RhLaGe in C2/m, (001) surface, 15.6 Å thick film by PET-OMat-S (machine-learned potential) → surface formation energy 0.6 J m⁻²
In4PAs3 in Pmn21, (110) surface, 8.3 Å thick film by HSE06 hybrid DFT → calculated band-gap energy 1.3 eV
cinnabar-type HgSe in P3221, Sn substituting for Se, 1 in 12 by r2SCAN+D3(BJ)-ATM (remark: doubtful: it includes the strain energy of another functional's geometry) → energy of substitution 1.6 eV
In2Al3Y3N8 in P2/m by GGA-PBEsol → atomic volume 12 Å3/atom